Computed values

single F atom inserted into amorphous Ru₇₂B₂₈, in one cell, at the highest saddle of the easiest endless path, with nearby atoms Ru 2.05, B 2.18, Ru 2.23, Ru 2.26, Ru 2.27, Ru 2.48 Å away, without zero-point energy; RPBE on rescaled r2SCAN geometries (remark: not checked against measurements; for H in metallic glasses such barriers are mostly above the measured ones; a learned potential made the glass); activation energy Q_p for permeation from gaseous F₂ on a per-atom basis 1.73 eV
tetragonal lead titanate, Mn_Pb, in the growth that favours it most, with chemical potentials relative to the elements of -1.98 eV for Mn and -0.41 eV for Pb; r2SCAN with HSE06 band edges (remark: not checked against measurements); defect formation energy at the valence band maximum (q = +1) -0.82 eV; formation energy (E_F = E_g/2) 0.71 eV
4H-silicon carbide, Ca_Si, 4H polytype, charge +1, spin 3/2, on the quasi-cubic site of Si, about Cs symmetry, nucleus: C with 3 Si at 1.83 to 1.85 Å and 1 Ca at 2.24 Å, 3.65 Å from the atom with the most spin, mean of 2 alike; DD-PBE0 on HSE06 geometries (remark: a state with opposed spins is lower; the ground state is unsure); ¹³C Fermi contact term a 11.1 MHz; axial component b of the carbon-13 hyperfine tensor (A∥ = a + 2b) 13.5 MHz; N↑ − N↓ in the atom's Voronoi cell 0.414 electrons
amorphous In-Ga oxide (In:Ga = 2:1), O atom (bonded to 2 In and 1 Ga; 3.24 Å from the defect) at an O vacancy (charge +2; the missing O was bonded to 1 In and 2 Ga; nearest metals Ga at 2.1 Å, Ga at 2.2 Å, In at 2.3 Å, Ga at 3.2 Å and In at 3.5 Å); HSE06 on r2SCAN geometries (remark: such values missed their lab check; a learned potential made the glass); nuclear quadrupole coupling constant C_Q of ¹⁷O 5.29 MHz